DFT results

According to DFT-r2SCAN, the N dopant at the O site of amorphous In-Zn-O with cation ratio In:Zn = 1:3 (on a fourfold-coordinated O site with Zn neighbors at 1.92, 1.96, 1.99 and 2.02 Å in the defect-free host) (remark: a learned potential made the glass; not checked against measurements, and a related check on crystals missed; the RPA puts such levels lower in energy; one site in one model; in a larger cell the conduction band may take its electrons) has a transition level (1+/1-) below E<sub>c</sub> of 0.03 eV.
According to DD-r2SCAN, Tc substituting for Hf in monoclinic HfO<sub>2</sub> [P2<sub>1</sub>/c, No. 14] (spin magnetic moments of 2 and 3 μB in charge states +1 and 0, respectively) (remark: such values missed their lab check) has a Franck–Condon relaxation energy in charge state +1 after a vertical transition from charge state 0 of 1.36 eV, a S<sub>HR</sub> in charge state +1, from the geometry of charge state 0 of 34, an effective phonon frequency ħΩ for charge state +1 in the +1/0 configuration coordinate diagram of 36 meV, a Franck–Condon relaxation energy in charge state 0 after a vertical transition from charge state +1 of 1.61 eV, a S<sub>HR</sub> in charge state 0, from the geometry of charge state +1 of 52 and an effective phonon frequency ħΩ for charge state 0 in the +1/0 configuration coordinate diagram of 27 meV.
According to vdW-DF2, GaEt3 adsorbed on bare Co(0001) (coverage 1.19 per nm², reacted: split into GaC4H10 (on Co) and C2H5 (on Co), 1 Ga-C bond opened) (remark: the same calculation in r2SCAN+rVV10 missed its lab check; other products may be lower) has a reactive adsorption energy E<sub>ads</sub> vs. gas-phase adsorbate (more negative = stronger binding) of -0.97 eV.
At the B2GP-PLYP-D3(BJ)//ωB97X-D3(BJ) level, the gas-phase dissociative electron attachment e⁻ + RuCl2 → RuCl + Cl⁻ (remark: not checked against measurements) shows a thermochemical reaction threshold ΔE(0 K) of 0.41 eV.
According to PBE0-D3(BJ) on r2SCAN+rVV10 geometries, the reaction Si-CH3 + HBr → Si-Br + CH4 of one molecule with one Si-CH3 bond in organosilicate glass (SiCOH) with two methyl groups to three Si (modelled as Si27C18O45H54) (at one 1.85 Å bond picked for a low transition state, with the attacked Si bonded to 3 O and 1 C, and the leaving C to 3 H and 1 Si at angles of 110°, 111° and 112° to the bond) (remark: the glass is a bond-switching model) has a calculated electronic gap of the cell at k = 0 before the gas molecule enters of 7.91 eV, a calculated supercell band gap at Γ with the unreacted molecule nearby of 7.67 eV, a calculated E<sub>g</sub>(Γ) at the transition state of 5.45 eV and a calculated band gap E<sub>g</sub> of the simulation cell (Γ point, product) of 7.72 eV.
At the r2SCAN+rVV10 level, the reaction Si-C + H2 → Si-H + H-C of one molecule with one Si-C bond in organosilicate glass (SiCOH) with 25% of the bridging O atoms replaced by CH<sub>2</sub> (Si<sub>32</sub>C<sub>16</sub>O<sub>48</sub>H<sub>32</sub> supercell) (one site picked for a low-lying TS, d(Si–C) = 1.86 Å, attacked Si bound to 1 O + 3 C, leaving C to 2 H + 2 Si, ∠Si–C–X = 99°, 107°, 132°) (remark: this method missed its lab check on reaction energies; the glass is a bond-switching model) shows a Gibbs free energy of reaction at 25 °C with each gas at 1 bar of 0.96 eV, a Gibbs free energy of reaction at 400 °C with each gas at 1 bar of 1.44 eV and a Gibbs free energy of reaction at 900 °C with each gas at 1 bar of 2.10 eV.
According to r2SCAN+rVV10, N adatom on clean Ru(0001) (areal density of adsorbates: 0.99 nm⁻²) (remark: this method missed its lab check) has an adsorbate binding energy E<sub>b</sub> (more negative = stronger binding) of -6.12 eV and an E(adsorbate/surface) − E(surface) − ½E(N<sub>2</sub>) of -1.33 eV.
According to HSE06 on r2SCAN geometries, a Ga atom (with a share of the trapped electrons; neighbours O at 1.90, 1.92 and 1.95 Å; nearest metal Ga at 2.51 Å; 1.22 Å from the defect) at an O vacancy (charge 0; the missing O was bonded to 3 Ga; nearest metals Ga at 1.2 Å, Ga at 1.9 Å, Ga at 2.5 Å, Ga at 3.3 Å and Ga at 3.4 Å) in Ga<sub>2</sub>O<sub>3</sub> with an amorphous structure (remark: such values missed their lab check; a learned potential made the glass; includes a lasting rearrangement of the glass) has a ⁷¹Ga NMR quadrupolar coupling parameter C_Q of -20.2 MHz and a η<sub>Q</sub> of 0.68.
At the DFT-r2SCAN level, V_O near the a-SiO<sub>2</sub>/a-InGaZnO<sub>4</sub> interface (a-SiO<sub>2</sub> side, 3.2 Å from interface 1, site with 2 Si nearest neighbors, Fermi level at the valence band maximum of a-InGaZnO<sub>4</sub>, O<sub>2</sub> molecule reference) (remark: one site in one model; includes a wider rearrangement of the stack; not converged with the cell's size; not checked against measurements) shows a defect formation energy E<sub>f</sub> for q = +2 of 1.21 eV.
At the LAK on r2SCAN geometries level, an O vacancy (charge +1; the missing O was bonded to 3 In; nearest metals In at 2.1 Å, In at 2.3 Å, In at 3.0 Å, Zn at 3.4 Å and Zn at 3.4 Å) in amorphous In-Ga-Zn oxide (In:Ga:Zn = 3:1:2) (remark: not checked against measurements; a learned potential made the glass; it may ionize in a larger cell; this form is never the stable one in HSE06) shows an rms width of the whole ESR spectrum from In, Ga and H hyperfine coupling of 451.2 mT, a second-moment width √M<sub>2</sub> of the full In, Ga and H ESR hyperfine envelope omitting the nucleus with the largest share of M<sub>2</sub> of 42.6 mT and a spin PR (fraction of the ~170-atom supercell) of 0.036.
According to PBEsol on HSE06 geometries, Nb substituting for Si in low quartz (SiO<sub>2</sub>) (charge 0, spin 1/2, about C2 symmetry, nucleus: O with 2 Si at 1.62 Å, 3.49 Å from the atom with the most spin, mean of 2 alike) has an a<sub>iso</sub>(¹⁷O) of -3.67 MHz, a uniaxial hyperfine constant b of the oxygen-17 nucleus (A∥ = a + 2b) of -0.37 MHz, a ¹⁷O quadrupole coupling constant of -5.12 MHz and a spin density integrated over the atom's Voronoi cell of 0.006 electrons.
According to optB88-vdW//rev-vdW-DF2, MoI<sub>2</sub> adsorbed on the Mo(111) surface (remark: the same calculation in rev-vdW-DF2 missed its lab check) has a formation energy E<sub>f</sub> with respect to solid molybdenum and gaseous HI and H<sub>2</sub> of -5.00 eV.
According to DFT-PBEsol, wurtzite GaN co-doped with Mg (12.5% of cation sites) and Ge (12.5% of cation sites) (no applied stress, one SQS realization with cell contents Ga<sub>36</sub>Mg<sub>6</sub>Ge<sub>6</sub>N<sub>48</sub>) (remark: not checked against measurements) has a piezoelectric coupling coefficient k<sub>t</sub>^2 of 2.0 %.
At the DFT-PBEsol level, F on O's site in a stack of monoclinic HfO2(010) between Pt(111) electrodes (2.4 Å from the electrode's outer plane at interface 1, at a site bonded to 2 Hf + 1 Pt, 9.4×10¹³ per cm²) (remark: one site in one model; only its sign was checked against measurements) shows a change in electron barrier height, ΔΦ<sub>B</sub>,n (positive = higher EWF) of -0.12 eV.
At the RPBE + dilute-defect thermodynamics level, Al on Mo's site in Al5Mo [R-3c] (remark: not checked against measurements) shows an effective defect formation energy E<sub>f</sub>,eff from the local Arrhenius slope of concentration at 300 °C, stoichiometric compound of 0.78 eV, an apparent defect formation energy at 300 °C, 0.2 at.% excess Al of 0.00 eV and an apparent defect formation energy at 300 °C, 0.2 at.% excess Mo of 2.98 eV.
At the r2SCAN+rVV10 level, Ni lattice-matched in-plane to an Pt(111) substrate (3 atomic layers) (remark: the slab's magnetism may be an artefact) shows a WF of 4.30 eV, a nearest-neighbor distance from the first layer to substrate Pt of 2.58 Å, a Bader charge per atom in the first layer of 0.26 e, an abs(m<sub>s</sub>) per atom in the topmost layer, Hirshfeld partitioning of 0.98 Bohr magnetons and a d-band center of the topmost atomic layer (E<sub>F</sub> = 0) of -1.77 eV.
At the HSE06 ΔSCF on r2SCAN geometries level, an O atom (neighbours In at 2.16 Å (which has 4 O), Zn at 2.16 Å (5 O), In at 2.17 Å (5 O), In at 2.37 Å (6 O); 2.69 Å from the defect) at an O vacancy holding one H (charge +1; as H on metal; the missing O was bonded to 3 In and 1 Zn; nearest metals Zn at 1.9 Å, In at 2.0 Å, In at 2.4 Å, In at 2.4 Å and Ga at 3.5 Å) in InGaZnO<sub>4</sub> with an amorphous structure (remark: not checked against measurements; a learned potential made the glass; without the cell's charged background, about 0.2 eV higher per unit of positive charge) shows an oxygen 1s core-level binding energy minus its mean value in the film without defects of 0.21 eV.
According to a collision-limit estimate on ωB97M(2)//PBE0-D3(BJ), the gas-phase reaction [Zn(NHMe)2]2 → 2 Zn(NHMe)2 (remark: not checked against measurements) has a maximum possible log10 k∞ at 200 °C, k∞ in s⁻¹ of 2.9, a maximum possible log10 k∞ at 300 °C, k∞ in s⁻¹ of 5.7 and a maximum possible log10 k∞ at 400 °C, k∞ in s⁻¹ of 7.8.
According to r2SCAN+rVV10, one V atom on free-standing monolayer 1H-MoSe2 with two Se vacancies, one in each face and as close as they can be (where it lands, in a periodic sheet of 79 atoms) has a top filled electronic level, measured from the vacuum level on the side where the atom sits of -5.05 eV and an ε<sub>LUMO</sub> relative to E<sub>vac</sub> on the atom's side of -4.20 eV.
At the r2SCAN+rVV10 level, PH<sub>3</sub> adsorbed on H-terminated Si(100)-(2×1) with one H per dimer atom (0.85 intact molecules per nm²) shows a closest-contact distance between adsorbate P and surface H atoms not bonded to each other of 2.85 Å and a largest P-H bond length change upon adsorption of -0.002 Å.
At the transition-state theory on r2SCAN+rVV10 (no better than guessing on published processes) level, the initial uptake of Mo(CO)6 after the inhibitor hexafluoroacetylacetone (enol) (100 Pa; a full layer wherever it stays) on bare W(110) versus amorphous Si3N4 with 4.3 NH2 and 4.3 NH per nm² (precursor at 10 Pa) (remark: this method missed its lab check on sticking probabilities; first steps on ideal surfaces, not a film's selectivity; one patch of a glass that a learned potential made; the limits are for a further step that takes 1 s or no time; the slab has a lower form; this approach missed its lab check on selectivity; uptake on W(110) is rough) shows a lower bound on the base-10 logarithm of the uptake rate on W(110) relative to Si<sub>3</sub>N<sub>4</sub> at 250 °C of 9.9, a lower bound on the base-10 logarithm of the uptake rate on W(110) relative to Si<sub>3</sub>N<sub>4</sub> at 350 °C of 7.7, an upper estimate of log10 of the uptake rate on W(110) relative to Si<sub>3</sub>N<sub>4</sub> at 250 °C of 12.4 and an upper estimate of log10 of the uptake rate on W(110) relative to Si<sub>3</sub>N<sub>4</sub> at 350 °C of 10.1.
At the r2SCAN-D4//ωB97X-D3(BJ) level, the gas-phase dissociative ionization e⁻ + ScCl2(OEt) → ScCl(OEt)⁺ + Cl + 2 e⁻ (remark: not checked against measurements) shows a thermochemical reaction threshold ΔE(0 K) of 11.44 eV.
At the LAK level, D019 Mg<sub>3</sub>Cd (r2SCAN-optimized geometry) shows an average Fermi velocity of 10.7 ×10⁵ m/s.
At the DFT-HSE06 level, a H interstitial next to F substituting for O in α-Al<sub>2</sub>O<sub>3</sub> (charge +1, spin 1/2, about C1 symmetry, nucleus: H with 2 Al at 1.93 to 2.02 Å, 5 O at 1.99 to 2.06 Å and 1 F at 2.01 Å, part of the defect and with the most spin) (remark: this charge is never the stable one) shows a ¹H isotropic hyperfine coupling constant of 1401 MHz, a ¹H dipolar hyperfine coupling T (A∥ = a<sub>iso</sub> + 2T) of 8.13 MHz, a spin density integrated over the atom's Voronoi cell of 0.663 electrons, a s-orbital spin population in the atom's PAW sphere of 0.365 electrons and an integrated p spin density inside the atomic PAW sphere of 0.001 electrons.